At the HSE06 level, SrBiS$_2$Cl in C2/m, monoclinic shows an energy of formation of -1.4 eV per atom.

According to PBEsol, ZrAuGa in P$\bar{6}$m2, hexagonal has a density of states within about 0.4 eV of the Fermi level of 0.410 states/eV per atom.